Computed values

Within r²SCAN+D3(BJ), I4BrCl in P1 is found to have a ⟨d_NN⟩ for Cl of 2.519 Å.

monoclinic Mo3S2SeTe3 in Cm (at 6 GPa) was studied in B3PW91, where its calculated electronic band gap equals 1.24 eV.

orthorhombic ordered Cd0.5Hg0.25Zn0.25Te in Pmm2 was studied in PBEsol, where its CBM effective mass equals 0.03 m_e.

Within r2SCAN, InGaScAsS3 in Cm (remark: doubtful) is found to have a CBM effective mass of 0.25 m_e.